DFT results

Compound	Symmetry	Functional	Electron band mass [m0]
C$_{20}$H$_{24}$Cl$_{4}$N$_{6}$Zn$_{2}$	P-1	r²SCAN+rVV10	5.70
MgGaVO4	No. 91	r²SCAN+U	4.40
Ca$_{2}$CrTaO$_{6}$	P2$_{1}$/m	r²SCAN+U	0.99
KCrSn$_{2}$Cl$_{8}$	P-1	r²SCAN+U+rVV10	4.50
K2Ge4O7	P-3m1	r²SCAN	0.80
LiUI$_{4}$Br$_{2}$	C2/m	r²SCAN+rVV10	6.20
K2CaH3F	Immm	r²SCAN	0.87
SrCu(CO$_{3}$)$_{2}$	P-1	r²SCAN	18.00
SrLaAgSe$_{3}$	Pnma	r²SCAN+rVV10	0.92
IrSe2F	C2/m	r²SCAN	0.40
LaAuOSe	Cmme	r²SCAN	0.95
C13H9N3O4Se	P-1	r²SCAN+rVV10	14.00